First-principles data

According to r2SCAN, an O atom (bonded to 1 In and 2 Ga at 1.87 to 2.06 Å) in non-crystalline In-Ga oxide of metal composition In:Ga = 1:2 (defect-free, quenched sample 1) (remark: such values missed their lab check; a learned potential made the glass) has a NQCC C_Q for ¹⁷O of 4.49 MHz and an electric field gradient asymmetry parameter of 0.65.
At the HSE06 on r²SCAN geometries level, an O atom (bonded to 3 In and 1 Ga; to 2 In and 1 Ga without the defect; 3.37 Å from the defect) at an O vacancy holding one H (charge -1; as H on metal; the missing O was bonded to 1 In, 1 Ga and 1 Zn; nearest metals In at 2.2 Å, In at 2.6 Å, Ga at 3.3 Å, Zn at 3.6 Å and Ga at 3.8 Å) in In-Ga-Zn oxide (amorphous, 2:1:1 metal atomic ratio) (remark: such values missed their lab check; a learned potential made the glass; it may ionize in a larger cell; metals trap two of the electrons, and in HSE06 such forms are almost never as stable as charge +1; includes a lasting rearrangement of the glass) shows a NQCC C_Q for ¹⁷O of -3.51 MHz.
According to r2SCAN, an O atom (bonded to 2 In and 2 Ga at 1.88 to 2.34 Å) in a-InGaZnO₄ at a low density of 5.53 g/cm³ (defect-free, quenched sample 3) (remark: such values missed their lab check; a learned potential made the glass; the sign means little, as η is near 1) has a NQCC C_Q for ¹⁷O of 1.65 MHz and an electric field gradient asymmetry parameter of 0.98.
At the LAK on r²SCAN geometries level, an O atom (bonded to 4 Zn at 1.94 to 2.32 Å) in non-crystalline In-Zn oxide of metal composition In:Zn = 1:3 (defect-free, quenched sample 4) (remark: such values missed their lab check; a learned potential made the glass) shows a NQCC C_Q for ¹⁷O of -2.09 MHz.
At the LAK on r²SCAN geometries level, an O atom (bonded to 4 Zn at 1.90 to 2.01 Å) in non-crystalline In-Zn oxide of metal composition In:Zn = 1:5 (defect-free, quenched sample 1) (remark: such values missed their lab check; a learned potential made the glass) shows a NQCC C_Q for ¹⁷O of -1.14 MHz.
At the LAK on r²SCAN geometries level, an O atom (bonded to 2 In and 2 Zn; 3.72 Å from the defect) at interstitial H (charge +1; as a hydroxyl; nearest metals In at 2.6 Å, Zn at 2.6 Å, In at 2.7 Å, In at 2.8 Å and Ga at 3.2 Å) in In-Ga-Zn oxide (amorphous, 4:1:1 metal atomic ratio) (remark: such values missed their lab check; a learned potential made the glass) shows a NQCC C_Q for ¹⁷O of -1.95 MHz.
At the HSE06 on r²SCAN geometries level, an O atom (bonded to 3 In and 1 Ga; to 2 In and 1 Ga without the defect; 3.70 Å from the defect) at interstitial H (charge +1; as a hydroxyl; nearest metals Zn at 2.5 Å, In at 2.7 Å, In at 2.7 Å, In at 2.7 Å and Zn at 2.9 Å) in In-Ga-Zn oxide (amorphous, 2:1:3 metal atomic ratio) (remark: such values missed their lab check; a learned potential made the glass; includes a lasting rearrangement of the glass) shows a NQCC C_Q for ¹⁷O of -2.43 MHz.
According to HSE06 on r²SCAN geometries, an O atom (bonded to 2 In, 1 Ga and 1 Zn; 3.86 Å from the defect) at an O vacancy (charge +2; the missing O was bonded to 4 In; nearest metals In at 2.2 Å, In at 2.4 Å, In at 2.4 Å, In at 2.4 Å and Zn at 3.6 Å) in In-Ga-Zn oxide (amorphous, 5:1:3 metal atomic ratio) (remark: such values missed their lab check; a learned potential made the glass) has a NQCC C_Q for ¹⁷O of -2.75 MHz.
According to r2SCAN, an O atom (bonded to 1 In, 1 Ga and 1 Zn at 1.83 to 2.07 Å) in In-Ga-Zn oxide (amorphous, 2:2:1 metal atomic ratio) (defect-free, quenched sample 7) (remark: such values missed their lab check; a learned potential made the glass) has a NQCC C_Q for ¹⁷O of 4.32 MHz and an electric field gradient asymmetry parameter of 0.32.
At the r2SCAN level, an O atom (bonded to 2 Ga and 1 Zn; 3.06 Å from the defect) at an O vacancy (charge 0; the missing O was bonded to 3 Ga; nearest metals Ga at 1.6 Å, Ga at 1.7 Å, Ga at 2.4 Å, Ga at 2.8 Å and Zn at 3.1 Å) in non-crystalline Ga-Zn oxide of metal composition Ga:Zn = 2:1 (remark: such values missed their lab check; a learned potential made the glass; includes a lasting rearrangement of the glass; the sign means little, as η is near 1) shows a NQCC C_Q for ¹⁷O of 4.40 MHz and an electric field gradient asymmetry parameter of 0.96.
According to LAK on r²SCAN geometries, an O atom (bonded to 4 In at 2.10 to 2.23 Å) in amorphous In2O3 (defect-free, quenched sample 3) (remark: such values missed their lab check; a learned potential made the glass) has a NQCC C_Q for ¹⁷O of 2.41 MHz.
According to LAK on r²SCAN geometries, an O atom (bonded to 1 Ga and 3 Zn at 1.92 to 2.02 Å) in amorphous In-Ga-Zn oxide (In:Ga:Zn = 3:1:2) (defect-free, quenched sample 3) (remark: such values missed their lab check; a learned potential made the glass) has a NQCC C_Q for ¹⁷O of 0.78 MHz.
According to LAK on r²SCAN geometries, an O atom (neighbours Zn at 1.92 Å (which has 4 O), Zn at 1.97 Å (6 O), In at 2.12 Å (5 O), Ga at 2.17 Å (6 O); 2.95 Å from the defect) at an O vacancy (charge 0; the missing O was bonded to 1 In, 1 Ga and 2 Zn; nearest metals Zn at 1.8 Å, Ga at 2.1 Å, In at 2.5 Å, Zn at 2.6 Å and Zn at 2.9 Å) in In-Ga-Zn oxide (amorphous, 1:1:2 metal atomic ratio) (remark: such values missed their lab check; a learned potential made the glass) has a NQCC C_Q for ¹⁷O of 2.72 MHz and an electric field gradient asymmetry parameter of 0.11.
At the r2SCAN level, an O atom (bonded to 3 Ga; 2.48 Å from the defect) at an O vacancy (charge +2; the missing O was bonded to 3 Ga; nearest metals Ga at 2.3 Å, Ga at 2.4 Å, Ga at 2.7 Å, Ga at 3.0 Å and Ga at 3.3 Å) in amorphous Ga2O3 (remark: such values missed their lab check; a learned potential made the glass) shows a NQCC C_Q for ¹⁷O of 5.41 MHz and an electric field gradient asymmetry parameter of 0.44.
According to r2SCAN, an O atom (bonded to 1 Ga and 3 Zn; 2.83 Å from the defect) at an O vacancy holding one H (charge +1; as H on metal; the missing O was bonded to 2 Ga and 1 Zn; nearest metals Ga at 1.7 Å, Zn at 1.8 Å, Ga at 3.0 Å, Zn at 3.5 Å and Zn at 3.5 Å) in non-crystalline Ga-Zn oxide of metal composition Ga:Zn = 1:5 (remark: such values missed their lab check; a learned potential made the glass; includes a lasting rearrangement of the glass) has a NQCC C_Q for ¹⁷O of 2.81 MHz and an electric field gradient asymmetry parameter of 0.76.
At the HSE06 on r²SCAN geometries level, an O atom (bonded to 3 In and 1 Ga; 2.83 Å from the defect) at an O vacancy (charge +2; the missing O was bonded to 1 In and 3 Zn; nearest metals Zn at 2.4 Å, Zn at 2.4 Å, Zn at 2.4 Å, In at 2.6 Å and Zn at 3.1 Å) in amorphous In-Ga-Zn oxide (In:Ga:Zn = 1:1:4) (remark: such values missed their lab check; a learned potential made the glass; includes a lasting rearrangement of the glass) shows a NQCC C_Q for ¹⁷O of 2.55 MHz.